Relaxed structures from a DFT study of these cases:
- solid Cr(C12H15N)(CO)3 (C12H15N has SMILES C=CCN1CC(C)c2ccccc21); molecular crystal
- gaseous Cr(C12H15N)(CO)3 (C12H15N has SMILES C=CCN1CC(C)c2ccccc21)

They can include metastable forms, forms that only their symmetry keeps from distorting, and reference structures, such as a clean host or a free molecule. Many lattices were held, and may come from another functional.

The crystal (Cr(C12H15N)(CO)3), relaxed in rev-vdW-DF2 with the lattice free:
{"group": "P2_1/c", "cell": {"a": 11.565, "b": 9.437, "c": 14.531, "beta": 117.71}, "sites": [["C", "4e", 0.0126, 0.2345, 0.9629], ["C", "4e", 0.0332, 0.6424, 0.1007], ["C", "4e", 0.051, 0.6814, 0.4816], ["C", "4e", 0.1409, 0.5686, 0.1028], ["C", "4e", 0.1438, 0.5794, 0.7254], ["C", "4e", 0.1628, 0.1313, 0.7216], ["C", "4e", 0.1658, 0.7495, 0.9912], ["C", "4e", 0.2116, 0.6281, 0.053], ["C", "4e", 0.2352, 0.0801, 0.8321], ["C", "4e", 0.2884, 0.5389, 0.6467], ["C", "4e", 0.31, 0.1638, 0.9118], ["C", "4e", 0.3225, 0.5291, 0.0701], ["C", "4e", 0.329, 0.0671, 0.6585], ["C", "4e", 0.3291, 0.743, 0.7715], ["C", "4e", 0.4509, 0.6006, 0.0919], ["Cr", "4e", 0.1928, 0.6896, 0.6482], ["H", "4e", 0.0149, 0.5859, 0.4345], ["H", "4e", 0.0161, 0.1059, 0.3555], ["H", "4e", 0.0564, 0.1204, 0.6918], ["H", "4e", 0.0976, 0.179, 0.9667], ["H", "4e", 0.1835, 0.2447, 0.7179], ["H", "4e", 0.2194, 0.7073, 0.4523], ["H", "4e", 0.2252, 0.533, 0.3447], ["H", "4e", 0.2881, 0.0354, 0.4982], ["H", "4e", 0.3208, 0.2238, 0.3986], ["H", "4e", 0.3509, 0.1783, 0.6502], ["H", "4e", 0.3628, 0.1252, 0.9915], ["H", "4e", 0.4033, 0.0275, 0.7351], ["H", "4e", 0.4391, 0.6673, 0.026], ["H", "4e", 0.4737, 0.0206, 0.3952], ["H", "4e", 0.4857, 0.6676, 0.1618], ["N", "4e", 0.1975, 0.0547, 0.6508], ["O", "4e", 0.1188, 0.5037, 0.7788], ["O", "4e", 0.3478, 0.0629, 0.1472], ["O", "4e", 0.4159, 0.73, 0.3538]]}

A free molecule (15 C, 1 Cr, 15 H, 1 N and 3 O atoms), relaxed in rev-vdW-DF2:
35
pbc="F F F"
H -3.083 -1.025 3.475
H -2.949 -2.673 2.617
H -2.272 -1.552 0.54
H -2.625 1.005 2.277
H -3.036 0.929 0.555
H 2.875 0.579 2.571
H 3.496 0.856 0.93
H 2.525 -0.598 1.272
H 0.198 -0.341 2.154
H -0.071 1.287 2.852
H 1.506 2.307 1.375
H -0.973 0.845 -3.692
H 1.47 1.354 -3.665
H -2.256 0.552 -1.569
H 2.701 1.447 -1.467
O -0.74 -2.604 -3.469
O 3.209 -1.841 -2.367
O 0.389 -2.645 0.57
C -0.229 -1.833 -2.75
C 2.174 -1.371 -2.076
C 0.448 -1.845 -0.288
C -2.86 -1.587 2.563
C -2.501 -0.969 1.438
N -1.004 0.956 0.974
C -2.354 0.525 1.322
C 2.637 0.472 1.501
C 0.108 0.736 1.915
C 1.36 1.23 1.153
C -0.457 0.966 -2.739
C 0.924 1.255 -2.728
C -1.196 0.799 -1.529
C 1.619 1.305 -1.484
C -0.515 0.97 -0.305
C 0.907 1.132 -0.287
Cr 0.573 -0.621 -1.638

A free molecule (15 C, 1 Cr, 15 H, 1 N and 3 O atoms), relaxed in rev-vdW-DF2:
35
pbc="F F F"
H -0.508 2.514 2.421
H -1.995 3.436 3.068
H -3.418 1.498 2.62
H -2.505 -0.108 0.934
H -2.049 -0.649 2.547
H 1.679 -2.714 -0.05
H 2.607 -2.747 1.479
H 3.281 -1.94 0.048
H -0.139 -1.967 1.47
H 0.503 -1.084 2.895
H 2.379 -0.254 1.666
H -0.533 2.559 -2.532
H 1.768 1.739 -3.053
H -1.715 1.857 -0.438
H 2.866 0.063 -1.529
O -2.037 -0.074 -4.137
O 1.405 -2.321 -3.519
O -1.739 -2.493 -0.712
C -1.272 -0.162 -3.253
C 0.824 -1.529 -2.876
C -1.084 -1.634 -1.176
C -1.578 2.525 2.639
C -2.346 1.463 2.394
N -0.471 0.132 1.447
C -1.878 0.157 1.813
C 2.35 -2.133 0.602
C 0.358 -1.035 1.805
C 1.679 -0.832 1.029
C -0.027 1.894 -1.831
C 1.278 1.435 -2.128
C -0.709 1.495 -0.648
C 1.896 0.487 -1.266
C -0.036 0.629 0.244
C 1.237 0.081 -0.093
Cr -0.071 -0.289 -1.881
